{"formula": "In4SnTe4", "sg": "Pa-3", "xc": "BEEF-vdW", "hole eff. mass (directional harmonic avg.) [m_0]": 0.199}
{"formula": "CaSnSeO6", "sg": "No. 149", "xc": "r²SCAN", "hole eff. mass (directional harmonic avg.) [m_0]": 3.929, "modulus of rigidity (Hill average) [GPa]": 58.00, "E_Hill [GPa]": 148.8, "elastic stiffness constant C11 [GPa]": 268.1, "elastic stiffness constant C12 [GPa]": 125.4}